Q: What does HSE06 give for the (100) surface of Ca3Hf2TaN6 (space group C2/m) (20.8 Å film) (remark: doubtful: it includes the strain energy of another functional's geometry)?
A: The surface energy σ is 1.1 J/m².

Task: estimate the HSE06 result for rhombohedral In₃Te(112̄0) surface (space group R3̄m, no. 166) (slab thickness = 4.1 Å) (remark: doubtful: it includes the strain energy of another functional's geometry).
Answer: surface energy σ 0.3 J/m²

Task: estimate the SOGGA result for the (110) surface of FeNi5 (space group P4/mmm) (3.5 Å film) (remark: doubtful: it includes the strain energy of another functional's geometry).
Answer: surface energy σ 2.8 J/m²

Q: What does PBEsol give for the (010) surface of Au3Ag4 (space group Immm) (8.2 Å film)?
A: The surface energy σ is 1.2 J/m².

Q: What does PET-MAD-S 1.6 (machine-learned potential) give for tetragonal ZrPd₂In(110) surface (space group P4/mmm, no. 123) (slab thickness = 9.6 Å)?
A: The surface energy σ is 1.1 J/m².

Q: What does HSE06 give for the (100) surface of UBN (space group Cmcm) (5.3 Å film) (remark: doubtful: it includes the strain energy of another functional's geometry)?
A: The surface energy σ is 2.6 J/m².

Task: estimate the PBEsol result for tetragonal Sr₅Se₄Te(100) surface (space group I4/m, no. 87) (slab thickness = 19.9 Å).
Answer: surface energy σ 0.5 J/m²

Q: What does PET-MAD-S 1.6 (machine-learned potential) give for the (110) surface of CuAu5Sn4 (space group I4) (17.8 Å film)?
A: The surface energy σ is 0.6 J/m².